Computed values

Within DFT (PBEsol), Lu$_2$Pd$_2$Pb in P4/mbm (r2SCAN-optimized geometry) is found to have a (ρ₀λ)_a, constant mean free path of 17.0 ×10⁻¹⁶ Ω m², a resistivity–mean free path product for transport along c, constant-λ approximation of 10.7 ×10⁻¹⁶ Ω m² and a ρ$_{0λ}$ from the directionally averaged conductivity in the constant-mean-free-path approximation of 14.2 ×10⁻¹⁶ Ω m².
Within LAK, SrPd$_2$As$_2$ in I4/mmm (r2SCAN-optimized geometry) is found to have a (ρ₀λ)_a, constant mean free path of 17.4 ×10⁻¹⁶ Ω m², a resistivity–mean free path product for transport along c, constant-λ approximation of 11.5 ×10⁻¹⁶ Ω m² and a ρ$_{0λ}$ from the directionally averaged conductivity in the constant-mean-free-path approximation of 14.9 ×10⁻¹⁶ Ω m².
Within DFT (PBEsol), C14 SrMg2 in P63/mmc (r2SCAN structure) is found to have a (ρ₀λ)_a, constant mean free path of 18.4 ×10⁻¹⁶ Ω m², a resistivity–mean free path product for transport along c, constant-λ approximation of 22.8 ×10⁻¹⁶ Ω m² and a ρ$_{0λ}$ from the directionally averaged conductivity in the constant-mean-free-path approximation of 19.7 ×10⁻¹⁶ Ω m².
D03 LaMg$_3$ (r2SCAN-optimized geometry) was studied in hybrid DFT (HSE06), where its product of bulk resistivity and electron mean free path, ρ₀λ, for constant mean free path equals 17.5 ×10⁻¹⁶ Ω m².
hexagonal hafnium diboride (r2SCAN-optimized geometry) was studied in LAK, where its (ρ₀λ)_a, constant mean free path equals 20.6 ×10⁻¹⁶ Ω m², its resistivity–mean free path product for transport along c, constant-λ approximation equals 22.4 ×10⁻¹⁶ Ω m² and its ρ$_{0λ}$ from the directionally averaged conductivity in the constant-mean-free-path approximation equals 21.2 ×10⁻¹⁶ Ω m².
rock-salt tin antimonide (r2SCAN-optimized geometry) was studied in DFT (PBEsol) (remark: without dispersion, so weakly bound layers or chains may lie too far apart), where its product of bulk resistivity and electron mean free path, ρ₀λ, for constant mean free path equals 8.93 ×10⁻¹⁶ Ω m².
Os$_3$Sn$_7$ in Im-3m (r2SCAN-optimized geometry) was studied in r²SCAN with spin–orbit coupling, where its product of bulk resistivity and electron mean free path, ρ₀λ, for constant mean free path equals 36.8 ×10⁻¹⁶ Ω m².
Within r²SCAN with spin–orbit coupling, ZrGa$_2$ in Cmmm (r2SCAN-relaxed structure, a < c < b) is found to have a (ρ₀λ)_a, constant mean free path of 14.4 ×10⁻¹⁶ Ω m², a ρλ along the b axis at constant λ of 17.7 ×10⁻¹⁶ Ω m², a resistivity–mean free path product for transport along c, constant-λ approximation of 26.6 ×10⁻¹⁶ Ω m² and a ρ$_{0λ}$ from the directionally averaged conductivity in the constant-mean-free-path approximation of 18.3 ×10⁻¹⁶ Ω m².
Within hybrid DFT (HSE06), LaPd in Cmcm (remark: not checked against measurements) is found to have a (ρ₀λ)_a, constant mean free path of 13.7 ×10⁻¹⁶ Ω m², a ρλ along the b axis at constant λ of 17.9 ×10⁻¹⁶ Ω m², a resistivity–mean free path product for transport along c, constant-λ approximation of 9.66 ×10⁻¹⁶ Ω m² and a ρλ averaged over directions at constant λ of 12.9 ×10⁻¹⁶ Ω m².
Within r²SCAN with spin–orbit coupling, Ca$_5$Pb$_3$ in P6$_3$/mcm (r2SCAN-optimized geometry) is found to have a (ρ₀λ)_a, constant mean free path of 75.2 ×10⁻¹⁶ Ω m², a resistivity–mean free path product for transport along c, constant-λ approximation of 29.7 ×10⁻¹⁶ Ω m² and a ρ$_{0λ}$ from the directionally averaged conductivity in the constant-mean-free-path approximation of 49.8 ×10⁻¹⁶ Ω m².
LuRuB$_4$ in Pbam (at the r2SCAN equilibrium geometry, lattice constants ordered c < a < b) was studied in DFT (r2SCAN), where its (ρ₀λ)_a, constant mean free path equals 26.4 ×10⁻¹⁶ Ω m², its ρλ along the b axis at constant λ equals 29.1 ×10⁻¹⁶ Ω m², its resistivity–mean free path product for transport along c, constant-λ approximation equals 34.0 ×10⁻¹⁶ Ω m² and its ρ$_{0λ}$ from the directionally averaged conductivity in the constant-mean-free-path approximation equals 29.5 ×10⁻¹⁶ Ω m².
B2 LuIr in Pm-3m (r2SCAN-optimized geometry) was studied in r²SCAN with spin–orbit coupling, where its product of bulk resistivity and electron mean free path, ρ₀λ, for constant mean free path equals 28.8 ×10⁻¹⁶ Ω m².
Within r²SCAN with spin–orbit coupling, LuNiPb in P-62m (r2SCAN-optimized geometry) is found to have a (ρ₀λ)_a, constant mean free path of 63.7 ×10⁻¹⁶ Ω m², a resistivity–mean free path product for transport along c, constant-λ approximation of 11.1 ×10⁻¹⁶ Ω m² and a ρ$_{0λ}$ from the directionally averaged conductivity in the constant-mean-free-path approximation of 24.7 ×10⁻¹⁶ Ω m².
Within hybrid DFT (HSE06), TaNi$_2$Te$_2$ in Pnma (crystal structure from r2SCAN, cell edges b, a, c in order of increasing length) (remark: without dispersion, so weakly bound layers or chains may lie too far apart) is found to have a (ρ₀λ)_a, constant mean free path of 15.0 ×10⁻¹⁶ Ω m², a ρλ along the b axis at constant λ of 15.9 ×10⁻¹⁶ Ω m², a resistivity–mean free path product for transport along c, constant-λ approximation of 1480 ×10⁻¹⁶ Ω m² and a ρ$_{0λ}$ from the directionally averaged conductivity in the constant-mean-free-path approximation of 23.0 ×10⁻¹⁶ Ω m².
Within DFT (r2SCAN), TiNiAs in Pnma (crystal structure from r2SCAN, cell edges b, a, c in order of increasing length) is found to have a (ρ₀λ)_a, constant mean free path of 15.5 ×10⁻¹⁶ Ω m², a ρλ along the b axis at constant λ of 28.6 ×10⁻¹⁶ Ω m², a resistivity–mean free path product for transport along c, constant-λ approximation of 23.1 ×10⁻¹⁶ Ω m² and a ρ$_{0λ}$ from the directionally averaged conductivity in the constant-mean-free-path approximation of 21.0 ×10⁻¹⁶ Ω m².
CaIn in Pm-3m (r2SCAN-optimized geometry) was studied in LAK (remark: the lattice has imaginary phonons at 295 K in one or more functionals), where its product of bulk resistivity and electron mean free path, ρ₀λ, for constant mean free path equals 12.7 ×10⁻¹⁶ Ω m².